DFT results

r2SCAN+rVV10 gives the reaction Ru(EtCp)2 → C14H17Ru* + H* (by C-H scission; Ru(EtCp)2 = bis(ethylcyclopentadienyl)ruthenium) at a full inhibitor layer of chlorotrimethylsilane (bound by SiMe3Cl → SiC3H8Cl* + ½ H2; 1.9 per nm²) on bare Ru(0001) (1.57 nm² cell) (remark: an unconfirmed saddle; other bonds change too; the inhibitors move aside, over an unknown barrier) a reacting C-H distance at the transition state of 1.44 Å, a reacting H-Ru distance at the transition state of 1.63 Å and a reacting C-Ru distance at the transition state of 2.53 Å. r2SCAN+rVV10 gives the reaction HfCp(NMe2)3 → C11H22HfN3* + H* (by C-H scission; HfCp(NMe2)3 = (cyclopentadienyl)tris(dimethylamido)hafnium) at a full inhibitor layer of butanethiol (bound by BuSH → C4H9* + S* + ½ H2; 2.7 per nm²) on clean W(110) (slab cell with a surface area of 1.48 nm²) (remark: an unconfirmed saddle; the inhibitors move aside, over an unknown barrier) a reacting C-H distance at the transition state of 1.60 Å, a reacting H-W distance at the transition state of 1.82 Å and a reacting C-W distance at the transition state of 2.32 Å.